Crystal & Symmetry & System & Theory & Remark & Mean electron mass [electron masses] & measured \\
\hline
ordered Sn$_{0.75}$Si$_{0.25}$O$_{2}$ & C2/m & biaxially strained by +1% in the (001) plane & PBEsol & - & 0.21 & - \\
AsAlO3 & R3m & at 3 GPa & PBEsol+D3(BJ) & - & 0.64 & - \\
Zr$_{3}$Si$_{5}$C$_{8}$ & P3m1 & ε = +2% along [0001], all other strain components zero & LDA & - & 0.82 & - \\
thortveitite-type Mg2As2O7 & C2/m & +2% uniaxial strain along [100], other dimensions held & PBE & - & 0.39 & - \\
MoSSe & P-6m2 & +6.75% [11-20]/[1-100] shear strain & PBE+rVV10L & - & 0.64 & - \\
In5ScN6 & R3 & on the lattice of In5AlN6 & PBEsol & - & 0.12 & - \\
BaPbSr$_{2}$Hf$_{4}$O$_{12}$ & I4/mmm & - & PBE & - & 0.80 & - \\
β-GaAlO$_{3}$ & - & - & PBEsol & - & 0.31 & - \\
ordered AlP$_{0.2}$As$_{0.8}$ & R3m & biaxially strained by -1% in the (0001) plane & vdW-DF-cx & - & 0.32 & - \\
alpha-trisilicon tetranitride & - & biaxially strained by -1% in the (0001) plane & GFN1-xTB (tight binding) & - & 0.94 & Si3N4 (amorphous): electron mass 0.5 m_e (film, approximate value) \\
CaPbHf$_{2}$O$_{6}$ & P4/mmm & - & PBE & doubtful & 0.70 & - \\
scandium orthotantalate & I4$_{1}$/a & - & PBE & - & 1.69 & - \\
AgZn$_{2}$GaO$_{4}$ & P2/m & - & LDA & - & 0.42 & - \\
zinc-blende GaP & F-43m & - & PBE & doubtful & 0.10 & electron mass 0.34 m_e (zincblende) \\
ordered Ge$_{0.4}$Si$_{0.6}$ & Cm & at p = 2 GPa & PBE & - & 0.24 & - \\
ordered Ga$_{0.75}$In$_{0.25}$P & P3m1 & - & PBEsol & - & 0.16 & - \\
WSSe & Cm & -1.5% uniaxial strain along [010] & vdW-DF-cx & - & 0.50 & - \\
ordered Zr$_{0.25}$Ti$_{0.75}$O$_{2}$ & Cm & -3% biaxial strain in (100), no Poisson relaxation & revPBE & - & 1.68 & - \\
ordered Al$_{0.2}$Ga$_{0.8}$As & R3m & - & PBE & - & 0.02 & - \\
Ga8Se7S & P3m1 & - & TASK & doubtful & 0.51 & - \\
Ca$_{3}$ZnF$_{8}$ & Cmmm & biaxially strained by -1.2% in the (100) plane & PBEsol & - & 0.59 & - \\
ordered Ba$_{0.5}$Sr$_{0.5}$HfO$_{3}$ & P4/mmm & biaxially strained by +1.5% in the (110) plane & PBEsol & - & 0.46 & - \\
cubic SrZrO3 & Pm-3m & - & LDA & - & 0.46 & - \\
Mg4HfZrO8 & C2/m & on the lattice of Mg4HfTiO8 & r2SCAN & - & 1.06 & - \\
ordered InTe$_{0.25}$Se$_{0.5}$S$_{0.25}$ & - & isolated sheet & GLLB-SC & - & 0.22 & - \\
ordered Hf$_{0.5}$Zr$_{0.25}$Ti$_{0.25}$Se$_{2}$ & P-42m & - & PBE & doubtful: the gap is so narrow that the bands may be inverted & 0.11 & - \\
ordered Sn$_{0.125}$Si$_{0.875}$C & P3m1 & +2.25% [11-20]/[0001] shear strain & PBE & - & 0.41 & - \\
NaBiSe$_{2}$ & Fd-3m & - & PBE+D3 & - & 0.24 & - \\
MgAl2HfO6 & P4/mmm & - & r2SCAN & doubtful & 0.70 & - \\
GeSc2Se2Te2 & Imm2 & -3.6% uniaxial strain along [001] & PBE & - & 0.45 & - \\
CdSnO$_{2}$ & P4/nmm & at p = 1.5 GPa & LDA & - & 0.61 & - \\
CdZn$_{6}$O$_{7}$ & Imm2 & - & PBEsol & - & 0.08 & - \\